DFT results

A (301)-oriented surface of orthorhombic Mn2SrF6 [Pnma] was studied in r²SCAN+U, where its surface energy per unit area equals 0.56 J/m2.
tetragonal Ga4Ba [I4/mmm] was studied in r2SCAN, where its calculated band gap E_g equals 0.00 eV.
cubic VZr [Fd-3m] was studied in r2SCAN, where its mass density equals 6.50 g/cm^3, its energy relative to competing phases equals 55 meV per atom, its cohesive energy E_c equals 5.13 eV atom⁻¹ and its DOS at E_F equals 1.38 per eV per atom.
Within LDA against the same mixture relaxed again, orthorhombic CuFe2Ge2 [Pmma] (compare: mixture) is found to have a formation energy with respect to competing phases (LDA) of -142 meV per atom.
Within r2SCAN, a (10-2)-oriented surface of monoclinic Al9Fe2 [P21/c] is found to have a work function Φ of 4.13 eV.
FeSi-type TcSi was studied in r2SCAN, where its modulus of elasticity in shear equals 107 GPa and its Young's modulus equals 280 GPa.
Within r2SCAN, half-Heusler IrZrSb is found to have a magnetic moment of 0.00 μ_B/atom.
Within diffusion Monte Carlo on cohesion (with LDA's fixed nodes, against r²SCAN), hexagonal KCaCO3F [P-6m2] is found to have a cohesive energy correction ΔE_coh from diffusion quantum Monte Carlo of -0.08 eV atom⁻¹.